formula & case & method & remark & uniaxial stress, positive in tension [GPa] \\
\hline
L12 Cu3Pt & ε_[001] = +1.2%, uniaxial & DFT (LDA) & doubtful & 1.106 \\